Computed values

r2SCAN with HSE06 band edges gives Pt incorporated on the Be sublattice in bromellite (BeO) (remark: spin-orbit coupling matters here, and is left out; less sure for a partly filled d or f shell; an unsure finite-size correction; the carriers may be the host's own; a charge may not be stable; the host's gap may be too narrow) a (3+/2+) triple donor level above the valence band of 0.31 eV and a (3+/2+) triple donor level below the conduction band of 9.26 eV.
G0W0@r2SCAN + r2SCAN relaxation energies gives Ce incorporated on the Ga sublattice in zinc-blende GaP [F-43m] (remark: less sure for a partly filled d or f shell; a doubtful quasiparticle; not converged with the cell's size; not checked against measurements) a (+/0) donor level above the valence band of 0.64 eV.
r2SCAN meta-GGA predicts that F incorporated on the O sublattice in cubic O3Sc2 (net spin moment: 0 μB for charge +1, 1 μB for charge 0) (remark: this method missed its lab check) has a (+/0) donor level above the valence band of 4.42 eV and a (+/0) donor level below the conduction band of 0.02 eV.
DD-RSH-CAM gives Pd incorporated on the Si sublattice in zircon (O4SiZr) (remark: less sure for a partly filled d or f shell) a (2−/3−) triple acceptor level above the valence band of 5.75 eV, a (2−/3−) triple acceptor level below the conduction band of 2.25 eV, a (3−/4−) transition level above the valence band of 7.31 eV and a (3−/4−) transition level below the conduction band of 0.69 eV.
DD-RSH-CAM predicts that Cd incorporated on the Al sublattice in Al5O12Y3 garnet (lattice site of multiplicity 16 and Wyckoff letter a, bonded to 6 O, bond lengths averaging 1.92 Å) (remark: a lower state may be missing; a charge may not be stable; the host's gap may be too wide; this method missed its lab check) has a (+/0) donor level above the valence band of 1.74 eV, a (+/0) donor level below the conduction band of 6.34 eV, a (0/−) acceptor level above the valence band of 1.87 eV and a (0/−) acceptor level below the conduction band of 6.21 eV.
r2SCAN meta-GGA predicts that the Fe interstitial in beta-N4Si3 [P6_3/m] (lowest-energy configuration for each charge state) (remark: not checked against measurements) has a (2+/+) double donor level above the valence band of 0.65 eV, a pressure coefficient of the (+2/+1) charge transition level with respect to the valence band edge of -2 meV/GPa and a pressure coefficient of the depth of the (+2/+1) charge transition level below the conduction band edge of 17 meV/GPa.
DD-RSH-CAM + a hydrogenic model with r2SCAN's band mass gives interstitial Li in Aurivillius-phase SrBi2Ta2O9 [Cmc21] (remark: a lower state may be missing; this method missed its lab check) a (+/0) donor level above the valence band of 4.43 eV and a (+/0) donor level below the conduction band of 0.00 eV.
rev-vdW-DF2 predicts that O on B's site beside O on N's site in free-standing monolayer h-BN (remark: the same atoms are lower as another defect; such values missed their lab check) has a (+/0) donor level above the valence band of -0.48 eV, a CTL (+1/0) w.r.t. vacuum of -6.45 eV, a (0/−) acceptor level above the valence band of 3.83 eV and a CTL (0/-1) w.r.t. vacuum of -2.14 eV.
HISS gives a defect pair of a substitutional Al impurity and a substitutional Al impurity in diamond-cubic Ge (net spin moment: 1 μB for charge -1, 0 μB for charge -2) (remark: the pair isn't bound at some charges; this method missed its lab check) a (−/2−) double acceptor level above the valence band of 0.50 eV and a (−/2−) double acceptor level below the conduction band of 0.56 eV.
DD-r2SCAN gives a defect pair of Ca incorporated on the Ga sublattice and Cd incorporated on the Ga sublattice in alpha-GaN (net magnetization 1 μB (q = -1), 0 μB (q = -2), metastable geometry for q = -2) (remark: the pair isn't bound at some charges) a (−/2−) double acceptor level above the valence band of 1.63 eV and a (−/2−) double acceptor level below the conduction band of 2.06 eV.
HISS predicts that a defect pair of Y incorporated on the Hf sublattice and an O vacancy in m-HfO2 (O site, CN = 3 (Hf), d_avg = 2.08 Å, M = 0 μB (q = -1), 1 μB (q = -2)) (remark: the pair isn't bound at some charges; this method missed its lab check) has a (−/2−) double acceptor level above the valence band of 6.34 eV and a (−/2−) double acceptor level below the conduction band of 0.23 eV.
DD-r2SCAN gives B on Si's site next to interstitial K in alpha-quartz SiO2 [P3221] (in its lowest form at each charge) (remark: not checked against measurements) a (+/0) donor level above the valence band of 3.22 eV.